Crystal, System, Functional, Remark, Result
bare amorphous HfO2 substrate, "reaction [C6H6N]* + Ru(tmm)(CO)3 → [C6H6N]Ru(tmm)(CO)2* + CO (Ru(tmm)(CO)3 = tricarbonyl(trimethylenemethane)ruthenium) at a full inhibitor layer of aniline (bound by aniline → C6H6N* + H*; 1.7 per nm²), less one molecule per cell,, 1.19 nm² cell", HSE06-D3(BJ)//r2SCAN+rVV10, not checked against measurements; one patch of a glass that a learned potential made; the reference layer relaxed to a lower form, reaction energy (from the separated reactants to the adsorbed products) -0.26 eV; reaction energy (from the separated reactants to the separated products) 0.00 eV
bare Ru(10-10), "reaction MoF6 → MoF5* + F*, 0.92 nm² cell", optB88-vdW//r2SCAN+rVV10, not checked against measurements; its electronic state is in doubt; r2SCAN+rVV10's magnetism here may be an artefact, "reaction energy (from the separated reactants to the adsorbed products, with the surface annealed) -3.30 eV"
a-SiO2 with an OH site density of 4.1 sites/nm², "reaction RuCpEt(CO)2 → Ru(C5H5)Et(CO)* + CO (RuCpEt(CO)2 = dicarbonyl(cyclopentadienyl)(ethyl)ruthenium) at a full inhibitor layer of bis(dimethylamino)dimethylsilane (bound by SiMe2(NMe2)2 + H* → SiC4H12N* + C2H7N; 2.1 per nm²), 1.45 nm² cell", rev-vdW-DF2//r2SCAN+rVV10, not checked against measurements; one patch of a glass that a learned potential made; the slab has a lower form, reaction energy (from the separated reactants to the adsorbed products) 2.10 eV; reaction energy (from the separated reactants to the separated products) 2.24 eV
bare copper(111), "reaction C6H9* + H2 → BuCCH + H* at a full inhibitor layer of 1-hexyne (bound by BuCCH → C6H9* + ½ H2; 6.1 per nm²), 1.48 nm² cell", rev-vdW-DF2//r2SCAN+rVV10, r2SCAN+rVV10 missed its lab check on layers' densities and losses, "reaction energy (from the separated reactants to the adsorbed products) -0.24 eV; reaction energy (from the separated reactants to the separated products) 1.22 eV; reaction energy (from the separated reactants to the separated products, with the surface annealed) 0.98 eV; desorption energy of the gaseous product 1.46 eV"
"TiN(111) capped by 1 ML O in the next-layer N positions, with one in three O bearing H", "reaction O-H* + Mo(C6H6)2 → O-Mo(C6H6)(C6H6·H)*, 0.93 nm² cell", r2SCAN+rVV10, not checked against measurements; a structure isn't fully relaxed, "reaction energy (from the separated reactants to the adsorbed products, with the surface annealed) 0.19 eV"
W(110) with a (2×1) array of threefold-coordinated O adatoms at a coverage of 0.5 ML, "reaction Ru(EtCp)2 → C14H17Ru* + H* (by C-H scission, with the H going to the surface's O; Ru(EtCp)2 = bis(ethylcyclopentadienyl)ruthenium), 1.13 nm² cell", optB88-vdW//r2SCAN+rVV10, not checked against measurements, reaction energy (from the separated reactants to the adsorbed products) -0.78 eV
a-InGaZnO4 with an OH site density of 6.9 sites/nm², "reaction O-H* + RuO4 → O-RuO3(OH)*, 1.16 nm² cell", rev-vdW-DF2//r2SCAN+rVV10, not checked against measurements; one patch of a glass that a learned potential made; the slab has a lower form, reaction energy (from the separated reactants to the adsorbed products) 0.15 eV
amorphous MoO3 with 4.1 OH per nm² (a model of molybdenum's native oxide), "reaction [C4H10O3P]* + Ru(tmm)(CO)3 → [C4H10O3P]Ru(tmm)(CO)2* + CO (Ru(tmm)(CO)3 = tricarbonyl(trimethylenemethane)ruthenium) at a full inhibitor layer of butylphosphonic acid (bound by BuPO3H2 + OH* → PC4H10O3* + H2O; 3.4 per nm²), less one molecule per cell,, 1.46 nm² cell", HSE06-D3(BJ)//r2SCAN+rVV10, "not checked against measurements; its electronic state is in doubt; may be too low, as electrons probably enter the slab's coarsely sampled conduction band; one patch of a glass that a learned potential made; the reference layer relaxed to a lower form", reaction energy (from the separated reactants to the adsorbed products) 0.70 eV; reaction energy (from the separated reactants to the separated products) 1.02 eV